MoRuSi (space group P-6m2); RPA@r2SCAN; ΔE_f -0.30 eV atom⁻¹
ordered Sn0.5Ge0.5Si2N4 (space group Pm); optB88-vdW (remark: doubtful: it includes the strain energy of another functional's geometry); ΔE_f -0.68 eV atom⁻¹
yttrium monocarbide (YC) (space group P6_3/mmc); r2SCAN+SOC; ΔE_f 0.15 eV atom⁻¹
Au5Ag4 (space group I4/mmm); DFT-PBEsol; ΔE_f -0.05 eV atom⁻¹
Rh5GaP (space group P4/mmm); MACE-MPA-0 (machine-learned potential); ΔE_f -0.41 eV atom⁻¹
Na2AgBiS4 (space group P2); AM05 (remark: doubtful: it includes the strain energy of another functional's geometry); ΔE_f -0.50 eV atom⁻¹
AgIn3P2Se2 (space group P-4m2); DFT-r2SCAN; ΔE_f -0.45 eV atom⁻¹
AgAuBi8 (space group C222); MS2 (remark: doubtful: it includes the strain energy of another functional's geometry); ΔE_f 0.05 eV atom⁻¹
Fe2GaSi (space group P4/mmm); WC (remark: doubtful: it includes the strain energy of another functional's geometry); ΔE_f -0.36 eV atom⁻¹
Pt4GeS4Se (space group R3m); DFT-r2SCAN; ΔE_f -0.04 eV atom⁻¹
YAl2Hf3C5N (space group P1); DFT-r2SCAN; ΔE_f -0.59 eV atom⁻¹
ZnAl4As4S (space group R3m); MS2 (remark: doubtful: it includes the strain energy of another functional's geometry); ΔE_f -0.63 eV atom⁻¹
ordered Sn0.25Ge0.75S0.25Se0.75 (space group I4mm); DFT-HSE06 (remark: doubtful: it includes the strain energy of another functional's geometry); ΔE_f -0.18 eV atom⁻¹
NbVO4 (space group Pmc2_1); DFT-r2SCAN; ΔE_f -2.72 eV atom⁻¹
TiPbSe (space group P4/nmm); DFT-r2SCAN; ΔE_f -0.36 eV atom⁻¹
ZrGaMg2 (space group I4/mmm); DFT-r2SCAN; ΔE_f -0.12 eV atom⁻¹
TiCrP (space group P-62m); DFT (LDA) (remark: doubtful: it includes the strain energy of another functional's geometry); ΔE_f -1.06 eV atom⁻¹
Hf2TiAl3C2 (space group P3m1); PET-OMat-S (machine-learned potential); ΔE_f -0.09 eV atom⁻¹
Lu3IrO6 (space group R-3); DFT-PBEsol; ΔE_f -2.80 eV atom⁻¹
RuIr2Si2 (space group P-3m1); DFT-r2SCAN; ΔE_f -0.59 eV atom⁻¹
Li2TaNbO6 (space group Imm2); DFT-HSE06; ΔE_f -2.69 eV atom⁻¹
ordered Sc0.5In0.25Al0.25N (space group P4mm); DFT (LDA) (remark: doubtful: it includes the strain energy of another functional's geometry); ΔE_f -1.42 eV atom⁻¹
Sc2CuGa2 (space group Amm2); DFT-PBEsol; ΔE_f -0.54 eV atom⁻¹
As2Ge3S3Te3 (space group R3m); rVV10; ΔE_f -0.14 eV atom⁻¹
Y2Sn (space group P4/nmm); rMS-RPBEl; ΔE_f -0.68 eV atom⁻¹
CoAu2Ga2 (space group P3m1); DFT-PBEsol; ΔE_f -0.07 eV atom⁻¹
ordered Mg0.5Zn0.5Se (space group I-42d); WC; ΔE_f -0.93 eV atom⁻¹
In6NSb5 (space group Pmmm); DFT-r2SCAN; ΔE_f 0.32 eV atom⁻¹
VCr5Sn2 (space group P-4m2); DFT-PBEsol; ΔE_f 0.14 eV atom⁻¹
barium titanium selenide (BaTiSe3) (space group P4mm); MACE-MPA-0 (machine-learned potential); ΔE_f -1.43 eV atom⁻¹
Mn2Pt10AsP (space group I4/mmm), spins ferromagnetic; DFT-PBEsol; ΔE_f -0.34 eV atom⁻¹
Cu3In (space group Fm-3m); PET-MAD-S 1.6 (machine-learned potential); ΔE_f 0.03 eV atom⁻¹